## m-HfO2, complex of a Si-for-Hf substitution and a Sn-for-Hf substitution (Si_Hf–Sn_Hf), charge +1, spin 1/2, about C1 symmetry, nucleus: O with 1 Si at 1.67 Å and 2 Hf at 2.21 to 2.76 Å, 2.14 Å from the atom with the most spin
DFT-HSE06 results
atomic p spin population ρ_p (PAW sphere): 0.288 electrons

## cubic Y2O3, complex of an Al-for-Y substitution and an Al-for-Y substitution (Al_Y–Al_Y), charge +1, spin 1/2, on the Y site with 6 O at a mean 2.28 Å and the Y site with 6 O at a mean 2.28 Å, about C1 symmetry, nucleus: O with 1 Al at 1.85 Å and 3 Y at 2.34 to 2.38 Å, 2.48 Å from the atom with the most spin
DFT-HSE06 results
remark: a lower, rearranged state exists
atomic p spin population ρ_p (PAW sphere): 0.087 electrons

## wurtzite AlN (P63mc), Be on Al's site, charge 0, spin 1/2, about C3v symmetry, nucleus: N with 4 Al at 1.89 to 1.90 Å, 2.88 Å from the atom with the most spin, mean of 3 alike
DFT-HSE06 results
atomic p spin population ρ_p (PAW sphere): 0.031 electrons

## h-BN (#194), complex of a B-on-N antisite and a B-on-N antisite (B_N–B_N), at the measured lattice, charge +1, spin 1/2, about Cs symmetry, nucleus: N with 3 B at 1.33 to 1.44 Å, 2.73 Å from the atom with the most spin
DFT-HSE06 results
atomic p spin population ρ_p (PAW sphere): 0.066 electrons